Calculated properties

Within r2SCAN ΔSCF, a v_As-C_As pair in cubic AsGa (charge 0, atom: As with 4 Ga at 2.41 to 2.48 Å, 4.0 Å from the defect) (remark: such values missed their lab check; one k-point can split like atoms by about 0.3 eV) is found to have an As 3d binding energy shift with respect to the pristine bulk of 0.15 eV, an As 3d initial-state CLS vs. defect-free bulk of 0.17 eV and a screening contribution to the As 3d binding-energy shift with respect to the pristine crystal of -0.02 eV.